Computed values

compound	space group	case	theory	remark	result
α-cristobalite SiO2(101) with 4.9 single Si-OH groups per nm²	-	reaction O-AlEt2* + OH → O-AlEt(OH)* + Et (ligand's substitution by a radical; following O-H* + AlEt3 → O-AlEt2* + C2H6; the grafted Al is bonded to one O and one OH of the surface), 1.63 nm² cell	rev-vdW-DF2//r2SCAN+rVV10	not checked against measurements; the surface has already gained unpaired spins	energy barrier measured from the adsorbed state 0.12 eV
α-Al2O3	-	chlorine replacing oxygen next to lanthanum replacing aluminum (Cl_O–La_Al), charge 0, spin 1/2, about C1 symmetry, nucleus: Al with 5 O at 1.79 to 1.95 Å and 1 Cl at 2.25 Å, 3.4 Å from the atom with the most spin	PBEsol on HSE06 geometries	this charge is never the stable one; the isotropic part lacks core polarization	²⁷Al isotropic hyperfine coupling constant 75.0 MHz; ²⁷Al dipolar hyperfine coupling b (A_∥ = a_iso + 2b) 0.80 MHz
reaction SiH2I2* → SiH2I* + I* on Si-terminated C54-TiSi2(111) precovered with 3.9 (Cp) per nm²	-	1.82 nm² cell	RPBE//rev-vdW-DF2	the surface itself rearranges; the layer has a lower arrangement that the search missed; the barrier may be far too high, as the top wasn't joined to the reactant; no saddle, as the path falls straight to the products	peak energy of the proposed pathway relative to the adsorbed products at infinite separation 1.31 eV
a-Zn2SiO4	-	reaction Zn-O + HF → Zn-F + H-O of one molecule with one Zn-O bond, at one 2.01 Å bond picked for a low transition state, with the attacked Zn bonded to 4 O, and the leaving O to 1 Si and 3 Zn at angles of 106°, 112° and 113° to the bond	PBE0-D3(BJ) on r2SCAN+rVV10 geometries	a learned potential made the glass	theoretical band gap E_g at Γ of the pristine host (no molecule present) 4.84 eV
Cu	Fm-3m, #225	cleavage fracture on a (100) plane decorated with As_Cu substitutional defects, 3.92 As per nm² or 1 per 4 primitive cells of the plane, neutral cell, cut between atomic planes 1.79 Å apart, with As on the relaxed surface after cleaving	r²SCAN	-	work function φ (of the face with As) 4.5 eV
fluorinated (001) surface of monoclinic HfO2 with a bridging F coverage of 7.6 nm⁻²	-	F atom (in ClF2; bonded to Cl; F-Cl 1.65 Å) of reacted ClF3 (split into ClF2 (on O) and F (on Hf)), coverage 0.95 per nm²	r2SCAN ΔSCF on r2SCAN+rVV10 geometries	not checked against measurements; one of several forms of this termination; the surface is metastable, as it has a lower form; other products may be lower; less sure, as electrons probably drifted into a level that the hole pulls down	core-level F 1s binding-energy shift relative to F bonded to Cl in gaseous ClF3, a mean over 3 such atoms -0.59 eV; fluorine 1s shift, final-state (screening) part, relative to F bonded to Cl in gaseous ClF3, averaged over 3 such atoms -1.75 eV
Pt	Fm-3m, #225	[010]-oriented step edge on the (100) face, unreconstructed, one layer high, from the vicinal (501) surface with terraces 9.8 Å wide, for the Pt atom with 9 neighbours within 3.32 Å	GGA-PBEsol	-	atomic shift from the bulk-truncated position perpendicular to the vicinal plane (positive toward the vacuum) 0.15 Å; average relative bond-length change Δd/d_bulk 0.1 %; centroid of the occupied d-projected DOS with respect to E_F -2.64 eV
pristine β-Si3N4(0001)	-	C atom (bonded to 3 C and Ru) of intact adsorbed Ru(EtCp)2, coverage 0.67 per nm²	r2SCAN on r2SCAN+rVV10 geometries	the surface is metastable, as it has a lower form; partly dissociated, with a bond stretched by over 18%	ground-state partial charge on C from Bader analysis -0.04 e
reaction SiH3Cl* → SiH3* + Cl* on Co/Si-terminated CoSi(100) precovered with 8.5 Cl per nm²	-	1.17 nm² cell	RPBE//rev-vdW-DF2	the saddle has no imaginary mode on a rigid slab; the layer rearranges into a higher form than its reference, and a lower one may exist	TS energy vs. gas-phase reactant 4.83 eV
CH3OH(ads) on Ir(111) at a preadsorbed hfac coverage of 1.9 nm⁻²	-	1.61 nm² cell, hfac: hexafluoroacetylacetonate	optB88-vdW//rev-vdW-DF2	the same calculation in rev-vdW-DF2 missed its lab check on clean surfaces; the clean surface's cell may differ in width	adsorption energy difference from the bare surface (positive if weaker) -0.28 eV
amorphous multicomponent oxide with In, Ga and Zn cations in a mole ratio of 1:4:1	-	Ga atom (bonded to 4 O; 3.57 Å from the defect) at an O vacancy holding one H (charge -1; as H on metal; the missing O was bonded to 1 In, 1 Ga and 1 Zn; nearest metals Ga at 1.5 Å, In at 1.8 Å, Zn at 2.3 Å, In at 3.4 Å and Ga at 3.6 Å)	r²SCAN	such values missed their lab check; a learned potential made the glass; metals trap two of the electrons, and in HSE06 such forms are almost never as stable as charge +1	⁷¹Ga quadrupole coupling constant (C_Q) 14.9 MHz; EFG asymmetry parameter η 0.29
zinc-blende InP	-	phosphorus self-interstitial (P_i), charge 0, Cs symmetry	r²SCAN	-	P–P bond length at the defect (64-site supercell, single k-point) 2.135 Å; net spin magnetic moment 1 μB
c-BN	-	carbon replacing nitrogen next to silicon replacing boron (C_N–Si_B), charge +1, spin 1/2, about C3v symmetry, nucleus: N with 3 B at 1.57 Å and 1 Si at 1.69 Å, 2.81 Å from the atom with the most spin, mean of 3 alike	r2SCAN on HSE06 geometries	probably depends on the cell's size	¹⁴N NQCC -0.84 MHz; local spin population from Voronoi analysis 0.021 electrons
Ni solute at the Σ9 (221)[1-10] STGB in fcc Rh	-	substituting for Rh, 4.62 solute atoms per nm²	LDA + Landauer transport	the same calculation in r2SCAN missed its lab check on pure metals' clean boundaries; what a magnetic solute adds depends strongly on the functional; the functionals differ on the solute's moment; may not be converged; its magnetic state is unsure	AR_↑ 0.928 fΩ m²; specific resistance for spin-down electrons 0.928 fΩ m²
Hf-doped MgZnO2 (Pmc2₁) with 3.12% of the Zn sites replaced by Hf (6.6×10²⁰ cm⁻³)	-	ordered alloy, periodic array of neutral dopants, at the undoped r2SCAN lattice, site symmetry m	r²SCAN	not checked against measurements	mean radius R_1 of the first coordination shell of Hf 2.019 Å; distance from Hf to its closest neighboring atom 1.936 Å; largest distance from Hf to a nearest neighbor 2.087 Å; shift of Hf away from its nominal lattice site 0.18 Å; mean bond distance between the atom to be replaced and its first neighbours in the perfect host crystal 1.982 Å
cubic In2O3	-	nitrogen at an interstitial site (N_i), net spin 2 μB at charge +1 and 1 μB at charge 0	r²SCAN	this method missed its lab check	(+/0) CTL above the VBM 1.53 eV; (+/0) CTL below the CBM 0.14 eV